First-principles data

PBEsol run on Pb3S2Se (P21/m) (remark: doubtful: it relaxed to a cell whose proportions differ from the given one's by over 8%) finished: bulk modulus B_0 = 57 GPa
r²SCAN run on Lu2Y2La2O9 (P-3m1), hafnium substitutional on yttrium (Hf_Y), substitution level 1/6 finished: substitution energy = 1.7 eV